Simulation summary

Calculations on Si diffusion along the Σ5 (310)[001] symmetric tilt grain boundary in bcc W with RPBE (remark: the same calculation in r2SCAN missed its lab check) yield an activation energy including any defect formation (along [001]) of 2.33 eV, an activation energy including any defect formation (along [1-30]) of 2.33 eV, an activation energy in the easiest direction minus the bulk's of -2.36 eV and an activation energy in the easiest direction minus the bulk's, plus the segregation energy of -3.40 eV. With HSE06 hybrid DFT, we obtain for a defect pair of S replacing C and Ti replacing Si in 4H-SiC (4H polytype, charge +1, spin 1/2, on the quasi-cubic site of C and the quasi-cubic site of Si, about Cs symmetry, nucleus: S with 3 Si at 2.17 to 2.19 Å and 1 Ti at 2.39 Å, part of the defect, 2.39 Å from the atom with the most spin) (remark: not fully relaxed) a quadrupole coupling eQVzz/h of ³³S of 8.39 MHz, a field-gradient asymmetry η of 0.09, a net spin on the atom (in its Voronoi cell) of 0.028 electrons, a net s spin on the atom (in its PAW sphere) of -0.002 electrons, a net p spin on the atom (in its PAW sphere) of -0.009 electrons and a net d spin on the atom (in its PAW sphere) of 0.011 electrons. Calculations on an In atom (neighbours O at 2.08, 2.13, 2.16, 2.18, 2.29 and 2.33 Å; nearest metal In at 3.14 Å) in amorphous In-Ga-Zn oxide (In:Ga:Zn = 2:1:3) (defect-free, quenched sample 5) with r2SCAN ΔSCF (remark: not checked against measurements; a learned potential made the glass) yield a core-level In 3d binding-energy shift (relative to its element's mean in the defect-free film) of -0.27 eV. Calculations on Fe replacing Ti in rutile TiO2 (charge -1, spin 5/2, about D2h symmetry, nucleus: O with 2 Ti at 1.90 to 1.92 Å and 1 Fe at 2.00 Å, 2.0 Å from the atom with the most spin, mean of 4 alike) with DD-PBE0 on HSE06 geometries yield an isotropic ¹⁷O hyperfine coupling a of -10.5 MHz, an axial ¹⁷O hyperfine coupling b (A∥ = a + 2b) of -2.17 MHz, a quadrupole coupling eQVzz/h of ¹⁷O of 1.66 MHz and a net spin on the atom (in its Voronoi cell) of 0.116 electrons.